Calculated properties

When Li substituting for Mg (8-fold site) in Mg5Au3 [P63/mcm] (1 in 20) is calculated with LDA (remark: doubtful), the N(E) within ~0.4 eV of EF is 0.312 states/eV per atom. When a substitutional titanium impurity at the niobium site (next to 3 C and 3 N) in CN₄Nb₂Zr₃ [#8] (1 in 6) is calculated with r2SCAN, the N(E) within ~0.4 eV of EF is 0.341 states/eV per atom. When the Ta-Pb compound Ta₈Pb [#139] is calculated with r2SCAN (remark: doubtful: the cell's symmetry or starting geometry may have kept it from a lower structure), the N(E) within ~0.4 eV of EF is 0.891 states/eV per atom. When FePd3 [P63/mmc] is calculated with PBEsol, the N(E) within ~0.4 eV of EF is 0.875 states/eV per atom, the spin polarisation of the electronic states near the Fermi level is -41.92 % and the highest spin magnetic moment among all atomic sites is 3.288 μB. When FePd3 (Cu3Au type, Pm-3m) is measured, the ordered moment is 2.73 μB (for Fe, 300 K, neutron diffraction and magnetization). When a neutral antimony antisite on the indium site (site 3 of 5) in As₂Ga₂In₅Sb₅ [#160] (42-atom cell) is calculated with r2SCAN, the N(E) within ~0.4 eV of EF is 0.095 states/eV per atom. We ran LDA on the Ca-Au-Bi compound Ca₂Au₃Bi [#191] (remark: doubtful) and found that its N(E) within ~0.4 eV of EF is 0.378 states/eV per atom. When Pt substituting for Ni (site 1 of 3) in Ni3Cu [Pmm2] (1 in 24) is calculated with PBEsol, the N(E) within ~0.4 eV of EF is 1.447 states/eV per atom, the spin polarisation of the electronic states near the Fermi level is -52.91 %, the total spin magnetic moment of the cell is 11.95 μB and the highest spin magnetic moment among all atomic sites is 0.574 μB. When a substitutional mercury impurity at the lithium site in Mg-Li compound MgLi₃ [#221] (1 in 24) is calculated with r2SCAN, the N(E) within ~0.4 eV of EF is 0.384 states/eV per atom. We ran r2SCAN on Hg substituting for Al (site 1 of 4) in CuAl3 [R-3m] (1 in 24) and found that its N(E) within ~0.4 eV of EF is 0.346 states/eV per atom. We ran PBEsol on a neutral aluminum-site vacancy (11-fold site) in Cr-Co-Al compound CrCoAl₅ [#123] (28-atom cell) and found that its N(E) within ~0.4 eV of EF is 0.542 states/eV per atom, its spin polarisation of the electronic states near the Fermi level is 14.08 %, its total spin magnetic moment of the cell is 10.08 μB and its highest spin magnetic moment among all atomic sites is 2.574 μB. We ran r2SCAN on AgNi₂VS₄ (silver nickel vanadium sulfide) [#111] and found that its N(E) within ~0.4 eV of EF is 0.464 states/eV per atom, its spin polarisation of the electronic states near the Fermi level is -82.54 % and its highest spin magnetic moment among all atomic sites is 0.753 μB. When a neutral Hf vacancy in ScHfPt6 [P4/mmm] (32-atom cell) is calculated with PBEsol, the N(E) within ~0.4 eV of EF is 0.609 states/eV per atom. When a neutral manganese antisite on the silicon site in trimanganese silicide (Mn₃Si) [#59] (32-atom cell) is calculated with r2SCAN (remark: doubtful: the cell may not be fully relaxed), the N(E) within ~0.4 eV of EF is 0.770 states/eV per atom, the spin polarisation of the electronic states near the Fermi level is 0.74 %, the total spin magnetic moment of the cell is 76.27 μB and the highest spin magnetic moment among all atomic sites is 3.317 μB. We ran PBEsol on a neutral platinum-site vacancy (site 4 of 4) in Ta-Pt-Ni compound Ta₂Pt₉Ni [#123] (24-atom cell) and found that its N(E) within ~0.4 eV of EF is 0.755 states/eV per atom, its spin polarisation of the electronic states near the Fermi level is -24.78 %, its total spin magnetic moment of the cell is 1.808 μB and its highest spin magnetic moment among all atomic sites is 0.602 μB. When the Ag-Au-In compound Ag₂Au₃In [#5] is calculated with BLYP, the N(E) within ~0.4 eV of EF is 0.305 states/eV per atom. We ran v2-sregTM on a neutral Cr-on-Si antisite in CeCr2CSi2 [P4/mmm] (24-atom cell) and found that its N(E) within ~0.4 eV of EF is 1.167 states/eV per atom. When a substitutional indium impurity at the germanium site in SrMn₂Ge₂ (strontium manganese germanide) [#139] (1 in 10) is calculated with PBEsol (remark: doubtful: it relaxed to a cell whose proportions differ from the given one's by over 8%), the N(E) within ~0.4 eV of EF is 0.615 states/eV per atom, the spin polarisation of the electronic states near the Fermi level is -33.09 %, the total spin magnetic moment of the cell is 21.62 μB and the highest spin magnetic moment among all atomic sites is 2.414 μB. When a neutral selenium antisite on the molybdenum site (site 2 of 3) in Mo₃Se₇TaTe [#156] (36-atom cell) is calculated with SG4, the N(E) within ~0.4 eV of EF is 0.339 states/eV per atom. When a substitutional gallium impurity at the aluminum site (next to 8 Al and 4 Ti) in Ti-Ta-Al compound TiTaAl₄ [#119] (1 in 16) is calculated with HSE06, the N(E) within ~0.4 eV of EF is 0.382 states/eV per atom. When Pb substituting for Ga (next to 3 N) in Ga4N3As [Cm] (1 in 16) is calculated with LDA, the N(E) within ~0.4 eV of EF is 0.107 states/eV per atom. We ran PBEsol on the Ta-Co compound Ta₂Co₃ [#43] and found that its N(E) within ~0.4 eV of EF is 0.891 states/eV per atom. We ran r2SCAN on TiCrC (titanium chromium carbide) [#189] and found that its N(E) within ~0.4 eV of EF is 0.362 states/eV per atom, its spin polarisation of the electronic states near the Fermi level is -52.29 % and its highest spin magnetic moment among all atomic sites is 1.529 μB. When a substitutional rhenium impurity at the iron site in iron monosilicide (FeSi) [#221] (1 in 16) is calculated with r2SCAN, the N(E) within ~0.4 eV of EF is 0.161 states/eV per atom. When ZnNi2Se4 [I41/amd] is calculated with rev-vdW-DF2, the N(E) within ~0.4 eV of EF is 0.624 states/eV per atom. We ran r2SCAN on a neutral hydrogen interstitial defect in AsCr₃Cu₂S₈ [#166] (28-atom cell) and found that its N(E) within ~0.4 eV of EF is 0.285 states/eV per atom, its spin polarisation of the electronic states near the Fermi level is 31.81 %, its total spin magnetic moment of the cell is 15.97 μB and its highest spin magnetic moment among all atomic sites is 2.788 μB. We ran r2SCAN+rVV10 on Cl substituting for S (4-fold site) in BaCo2S3 [Cmcm] (1 in 12) (remark: doubtful) and found that its N(E) within ~0.4 eV of EF is 0.462 states/eV per atom, its spin polarisation of the electronic states near the Fermi level is -18.18 % and its total spin magnetic moment of the cell is 17.31 μB. When a neutral Cu-on-As antisite in CsCuAs [C2/m] (36-atom cell) is calculated with GAM, the N(E) within ~0.4 eV of EF is 0.601 states/eV per atom. We ran LDA on AgNi₅Te₈ (silver nickel telluride) [#119] and found that its N(E) within ~0.4 eV of EF is 0.629 states/eV per atom. We ran LDA on C₈Nb₂Si₃W₃ [#156] and found that its N(E) within ~0.4 eV of EF is 0.459 states/eV per atom. We ran HSE06 on a substitutional zinc impurity at the aluminum site in NiAs-type aluminium arsenide [#194] (1 in 18) and found that its N(E) within ~0.4 eV of EF is 0.206 states/eV per atom. We ran LDA on a substitutional chlorine impurity at the phosphorus site (site 3 of 8) in TaNbMo₂P₄ (tantalum niobium molybdenum phosphide) [#156] (12.5% Cl) and found that its N(E) within ~0.4 eV of EF is 0.482 states/eV per atom. We ran HSE06 on a neutral copper antisite on the zirconium site in ZrCuGaGe (zirconium copper gallium germanide) [#129] (32-atom cell) and found that its N(E) within ~0.4 eV of EF is 0.385 states/eV per atom.